With PET-MAD-S 1.6 (machine-learned potential), we obtain for a neutral C vacancy (next to 3 Hf and 3 Ta) in HfTa3C2As2 [P3m1] (32-atom cell, from the pure elements) a formation energy of 2.58 eV.